We ran r²SCAN+rVV10, from the optical spectrum on Sm2InGe2 (space group P4/mbm, tetragonal) and found that its ħω_p (Drude) is 3.46 eV.

We ran r²SCAN, from the optical spectrum on TaCo2B3 (space group Pnma, orthorhombic) and found that its ħω_p (Drude) is 2.40 eV.

When TmNiGe (space group Pnma, orthorhombic) is calculated with r²SCAN, from the optical spectrum, the ħω_p (Drude) is 3.73 eV.

When TmNi4Cd (space group F-43m, cubic) is calculated with r²SCAN, from the optical spectrum, the ħω_p (Drude) is 3.76 eV.

We ran r²SCAN, from the optical spectrum on Ca3RhC4 (space group C2/m, monoclinic) (wavelength: 1240, thickness: 10) and found that its ħω_p (Drude) is 2.53 eV.

When Hf2Ta2Al3 (space group P6/mmm, hexagonal) is calculated with r²SCAN, from the optical spectrum, the ħω_p (Drude) is 3.34 eV.

When BaLa3Te4 (space group R-3m, rhombohedral) is calculated with r²SCAN+rVV10, from the optical spectrum, the ħω_p (Drude) is 3.47 eV.

When Y3SnSe2 (space group C2/c, monoclinic) is calculated with r²SCAN, from the optical spectrum, the ħω_p (Drude) is 3.68 eV.

We ran r²SCAN, from the optical spectrum on β-dimolybdenum nitride and found that its ħω_p (Drude) is 5.27 eV.

When La10Sn4O3 (space group I4/mmm) is calculated with r²SCAN+rVV10, from the optical spectrum, the ħω_p (Drude) is 3.18 eV.

When La3Ga3Al (space group C2/m, monoclinic) is calculated with r²SCAN+rVV10, from the optical spectrum, the ħω_p (Drude) is 1.86 eV.

When Nb6GaC4 (space group P63/mmc) is calculated with r²SCAN, from the optical spectrum, the ħω_p (Drude) is 3.07 eV.

We ran r²SCAN, from the optical spectrum on Ti3Zn2Al2 (space group Cmmm, orthorhombic) and found that its ħω_p (Drude) is 2.41 eV.

When HfTa4B6 (space group Cmmm, orthorhombic) is calculated with r²SCAN, from the optical spectrum, the ħω_p (Drude) is 4.25 eV.

We ran r²SCAN, from the optical spectrum on ZrHg (space group P4/mmm, tetragonal) and found that its ħω_p (Drude) is 5.64 eV.

When half-Heusler MgNiSb (space group F-43m) is calculated with r²SCAN, from the optical spectrum, the ħω_p (Drude) is 5.88 eV.